With DFT (PBEsol), we obtain for W2MoGe3Si3 in I4mm, No. 107 a ΔEf of -0.29 eV per atom.
Calculations on wurtzite GaN in P63mc with DFT (PBE) yield a ρ of 5.909 g/cm³, a ⟨dNN⟩ of 1.968 Å, a cell length a of 3.219 Å, a unit-cell parameter c of 5.244 Å and a N-site bond length averaged over the 4 nearest neighbours of 1.970 Å. Experimentally, it has a density of 6.15 g/cm³ (wurtzite) and a = 3.189, c = 5.186 Å (300 K).